Simulation summary

## Mg2InF (P63/mmc, hexagonal), no spin
r²SCAN results
heat of formation: -1.10 eV per atom

## YMgZn (P-62m, hexagonal)
r²SCAN results
heat of formation: -0.32 eV per atom

## Li2Cr2O7 (C2/c, monoclinic)
r²SCAN results
heat of formation: -1.98 eV per atom

## BiPd2SbS2 (P21, monoclinic)
r2SCAN+rVV10 results
heat of formation: -0.44 eV per atom

## Zn2Si2SbP3 (C2)
r²SCAN results
heat of formation: -0.26 eV per atom

## PbZn2GeN4 (Pmn21, orthorhombic)
r²SCAN results
heat of formation: 0.03 eV per atom

## Ba2GeSi3O10 (P21)
r2SCAN+rVV10 results
heat of formation: -2.97 eV per atom

## Tl2ThTe3 (P21/m)
r2SCAN+rVV10 results
heat of formation: -0.91 eV per atom

## Fe2TiO5 (C2/c, monoclinic)
r²SCAN results
heat of formation: -2.27 eV per atom
measured: Fe2TiO5 (pseudobrookite, Cmcm): formation enthalpy = -1753.5 kJ/mol (298 K)

## La3Pd3Zn8 (Immm, orthorhombic)
r²SCAN results
heat of formation: -0.54 eV per atom

## Sb3Te4 (R-3m, rhombohedral), no spin
r2SCAN+rVV10 results
heat of formation: -0.06 eV per atom

## SrCd7Zn8Te12Se4 (P1, triclinic)
HSEsol results
heat of formation: -0.66 eV per atom

## ordered Hf0.25Zr0.75 (P63/mmc, hexagonal)
r2SCAN+rVV10 results
heat of formation: 0.01 eV per atom

## Sr3Zr2O7 (Ccce, orthorhombic)
HSE results
heat of formation: -3.30 eV per atom

## BaTeF6 (Fdd2)
r2SCAN+rVV10 results
heat of formation: -3.07 eV per atom

## NiRh3Al4 (P4/mmm, tetragonal)
r²SCAN results
heat of formation: -1.03 eV per atom

## ordered Mg0.25Cd0.75Te (Amm2, orthorhombic)
r2SCAN+rVV10 results
heat of formation: -0.64 eV per atom

## Be2GeO4 (R-3)
r²SCAN results
heat of formation: -2.49 eV per atom

## Nb3VSe6 (P6322)
r2SCAN+rVV10 results
heat of formation: -1.12 eV per atom

## HfTiN (Cmmm, orthorhombic)
r²SCAN results
heat of formation: -1.39 eV per atom

## MgPtIn (F-43m, cubic)
r2SCAN+rVV10 results
heat of formation: -0.64 eV per atom

## SrCuP (P63/mmc, hexagonal)
r2SCANh results
heat of formation: -0.99 eV per atom

## Li3Ba2MgSb4 (P-4m2, tetragonal)
r2SCAN+rVV10 results
heat of formation: -0.90 eV per atom

## ZnAlSbTe (Pmn21, orthorhombic)
r²SCAN results
heat of formation: -0.41 eV per atom